ordered SnS1.5Te0.5, Bi-for-Sn substitution (Bi_Sn) (next to 4 S and 2 Te) in a sheet, 1-in-12 replacement | PBEsol | substitution energy 0.97 eV
TiSnPtS6 (space group R3) | r2SCAN+rVV10 | hole mass (harmonic mean over directions) 1.025 m_e
ScZnIn (space group P-62m), (10-10) facet, 19.7-Å-thick slab | r2SCAN | surface energy 1.20 J/m²
LiCa3SbO6 (space group R-3c), Zn-for-Ca substitution (Zn_Ca), 1-in-12 replacement | PBEsol | theoretical widest gap near the Fermi level 3.272 eV | theoretical gap between filled and empty levels 3.272 eV
SnCoGe (space group F-43m), (110) facet, 10.4-Å-thick slab | r2SCAN+rVV10 | surface energy 1.27 J/m²
Cu6Zn5Ge (space group P2/m), neutral N interstitial (N_i), 24 atoms per supercell, pure elements as reference | LDA (remark: doubtful: it includes the strain energy of another functional's geometry) | defect formation energy 1.29 eV
CaMgYZn, film, in (110) orientation,, approx. thickness 10 Å, Ba instead of the outermost Ca | r2SCAN | work function 2.66 eV
scheelite yttrium niobate, Te-for-Nb substitution (Te_Nb), with 25% tellurium | B3LYP | net spin moment of the cell 1 μB
FeCo3Ge (space group Cmcm), (001) facet, 4.0-Å-thick slab | r2SCAN+rVV10 | work function 4.62 eV
TaNbNi (space group Fmmm) | PET-OMat-S (machine-learned potential) (remark: without LO-TO splitting) | top optical phonon 320 cm⁻¹
TiSiGe (space group P2/c), (001) surface, 6.3 Å film | r2SCAN | density of states within about 0.2 eV of the Fermi level 0.449 states/eV per atom
Pd4Te (space group P-42_1c), (001) facet, 11.5-Å-thick slab | PBEsol | surface energy 1.26 J/m²
Rh6Ni5Pt3 (space group Amm2) | PBEsol | density of states within about 0.4 eV of the Fermi level 1.571 states/eV per atom | spin polarisation near the Fermi level -10.71 % | largest spin moment on one atom 0.650 μB | energy of mixing from Rh3Ni4 and Rh3Pt4 in the I4/mmm structure -31.56 meV/atom
Ru3Co2Ni (space group P3m1), (11-20) facet, 5.3-Å-thick slab | PBEsol | theoretical band gap 0.00 eV
ScAgAs2 (space group P4/nmm), (100) facet, 9.6-Å-thick slab | PBEsol | work function 4.53 eV
KNaPdS2 (space group Cmc21), neutral Na vacancy, 50-atom cell | r2SCANh | theoretical widest gap near the Fermi level 1.675 eV | net spin moment of the cell 1 μB | largest spin moment on one atom 0.128 μB
niobium monosulfide (space group P-3m1), Zr-for-Nb substitution (Zr_Nb), 1-in-18 replacement | TM | density of states within about 0.4 eV of the Fermi level 0.620 states/eV per atom
RhCo3Pt, (11-20) film, about 8 Å thick, with Ni for the outermost Rh | r2SCAN | net moment 1.41 μB per atom
Ta4Rh (space group I4/m), (110) surface, 10.1 Å film | HSE06 (remark: doubtful: it includes the strain energy of another functional's geometry) | surface energy 3.61 J/m²
Hf4RhAu (space group P4/mmm), neutral Hf vacancy (V_Hf) (12-fold site), periodic cell with 24 atoms | mBEEF | density of states within about 0.4 eV of the Fermi level 0.797 states/eV per atom
AgNb3O8 (space group Cm), S-for-O substitution (S_O) (site 7 of 8), 1-in-24 replacement | r2SCAN | substitution energy 3.86 eV
ZrTa3Nb4 (space group P4/mmm), neutral Zr vacancy (V_Zr), periodic cell with 32 atoms | r2SCAN | density of states within about 0.4 eV of the Fermi level 1.209 states/eV per atom
U2Cu2As3O (space group P4/nmm) | r2SCAN | density of states within about 0.4 eV of the Fermi level 0.694 states/eV per atom | spin polarisation near the Fermi level 84.70 % | largest spin moment on one atom 2.244 μB
SrMnSb2 (space group P4/nmm), (100) facet, 8.7-Å-thick slab | SCAN+rVV10 (remark: not the ground state; doubtful: it includes the strain energy of another functional's geometry) | surface energy 0.89 J/m²
aluminum nitride, Br-for-N substitution (Br_N), 1-in-36 replacement | HSE06 | substitution energy 9.98 eV
SrAg2GaSn (space group Imm2), neutral Ga interstitial, 25-atom cell | MVS | density of states within about 0.4 eV of the Fermi level 0.321 states/eV per atom
IrPTe (space group P2_13) | HSE06 | lattice constant a 6.027 Å | density 10.64 g/cm³ | mean distance to the nearest neighbour 2.437 Å | shortest distance between two atoms 2.410 Å
TaNb4Cu4Si4 (space group I4/m) | HSE06 | density of states within about 0.4 eV of the Fermi level 0.239 states/eV per atom
HfRh6Ge3P (space group P-6m2), Sn substituting for Ge, 1 in 9 | TM (remark: doubtful: it includes the strain energy of another functional's geometry) | substitution energy 0.84 eV
PdInF6 (space group C2/m) | SG4 (remark: doubtful: a missing or small moment may come from starting with too little spin, or none) | density of states within about 0.4 eV of the Fermi level 0.431 states/eV per atom
MgMoF6 (space group P-31c), V substituting for Mo, 1 in 6 | r2SCAN+rVV10 | net spin moment of the cell 11 μB
Ni5As2 (space group C2/c), neutral Ni vacancy (13-fold site), 28-atom cell, Ni-rich | SevenNet-l3i5 (machine-learned potential) | defect formation energy 0.45 eV